Calculated properties

SnSiGe2 in R3m, In substituting for Sn, 1 in 7 by DFT (PBEsol) => lattice constant a 4.098 Å, lattice parameter c 20.43 Å, avg. dopant–NN distance (4 neighbors) 2.573 Å, relative change in mean atomic volume -0.327 %